First-principles data

Q: What does r2SCAN give for a (211)-oriented surface of Al2SnSe (I-42d)?
A: The surface energy is 0.60 J m-2.

Q: What does r2SCAN give for VP2O7 (P21/c)?
A: The calculated density is 2.55 g/cm^3, the energy above the convex hull of competing phases is 8 meV/atom and the E_coh is 5.54 eV per atom.

Task: estimate the r2SCAN+U result for CsTlTi4V6O24 (P21).
Answer: incompressibility 73 GPa

Task: estimate the r2SCAN result for a (110)-oriented surface of Cu2HgSnTe4 (I-42m).
Answer: surface energy 0.34 J m-2

Task: estimate the r2SCAN result for LaBi3Sn3Se3S9 (R3c).
Answer: E_f -0.68 eV per atom

Task: estimate the r2SCAN result for NaCaSi4 (R-3m).
Answer: rigidity modulus 35 GPa and elastic modulus (E) 87 GPa

Task: estimate the r2SCAN result for sodium bismuth sulfide (NaBiS2) (R-3m).
Answer: total (electronic + ionic) dielectric constant 50.2

Q: What does r2SCAN give for the (110) surface of V3N (C2221)?
A: The surface energy is 2.83 J m-2.

Q: What does r2SCAN give for ZnSiTeO6 (P42nm)?
A: The calculated band-gap energy is 2.06 eV.

Task: estimate the r2SCAN result for TaW3C4 (P-6m2).
Answer: calculated density 15.19 g/cm^3, energy above the convex hull of competing phases 118 meV/atom, E_coh 7.98 eV per atom and density of states at the Fermi level 0.33 per eV per atom

Q: What does r2SCAN give for the (11-20) surface of Pb2ScSbO6 (R3)?
A: The surface energy is 0.99 J m-2.

Task: estimate the r2SCAN result for a (001)-oriented surface of RuTeSe (Pmn21) (remark: may be polar).
Answer: surface energy 1.07 J m-2

Task: estimate the PBEsol result for a (102)-oriented surface of YZrRu (Pnma).
Answer: surface energy 1.48 J m-2

Task: estimate the Boltzmann equation in the hybrid HSE06 result for KAuS (Ccc2) (temperature: 300).
Answer: HSE06-BTE ⟨κ_l⟩ at 300 K 0.81 W/(m K), κ_L along the lowest-κ direction at 300 K (HSE06, BTE) 0.72 W/(m K), ratio of κ_L along the most conductive direction to that along the least conductive at 300 K (Boltzmann transport, HSE06) 1.36, average phonon linewidth as a percentage of frequency at 300 K from a BTE calculation at the HSE06 level 3.80 % and relative weight of the Wigner coherence term in κ_lat at 300 K (BTE with the HSE06 hybrid functional) 21.00 %

Q: What does r2SCAN+U give for Li2FeRhO4 (P2/m)?
A: The magnetization M is 0.00 μ_B/atom.

Task: estimate the r2SCAN result for MgBeSe2 (I-42d).
Answer: average volume per atom 21.3 Å³ per atom

Q: What does r2SCAN with the coupling to phonons give for Tc5Si3 (P4/mmm) (spin-orbit: if heavy)?
A: The linear specific heat coefficient γ_el (r2SCAN, incl. any SOC correction) is 11.94 mJ/(mol K²).

Q: What does HSE06 give for Cu3In2GaSe6 (C2)?
A: The calculated minimum direct band gap is 0.95 eV.

Task: estimate the HSE06 result for Mg2AlSbN4 (Pmn21).
Answer: calculated minimum direct band gap 3.10 eV and calculated energy gap including spin-orbit interaction 3.09 eV

Q: What does G0W0@r2SCAN give for LiPd2 (R-3m) (start: r²SCAN)?
A: The quasiparticle residue Z_F at the Fermi surface in G₀W₀ starting from r2SCAN is 0.65, the G0W0 band narrowing at the Fermi level (r2SCAN starting point) is 9 % and the width of the occupied bands in r²SCAN-based single-shot GW is 6.33 eV.

Q: What does HSE06 give for BaSr3O4 (R-3)?
A: The calculated band-gap energy is 4.32 eV.

Task: estimate the PBEsol, for the best-conducting or the mean polarisation result for Y3N2S (P-3m1) (wavelength: 555, thickness: 200).
Answer: lowest plasmon energy ħω_p (highest-conductivity or averaged polarization) 1.78 eV and photon energy at which the imaginary part of the interband dielectric function reaches 1 (highest-conductivity polarization or polarization average) 0.70 eV

Q: What does r2SCAN+rVV10 give for RbKZrTe3 (C2/m)?
A: The incompressibility is 27 GPa.

Q: What does strained cells' levels (r2SCAN, without spin-orbit coupling) give for barium diselenide (BaSe2) (C2221) (temperature: 600, bands: hse06, carriers: electrons, doping: 19)?
A: The conduction-band deformation potential is 1.5 eV.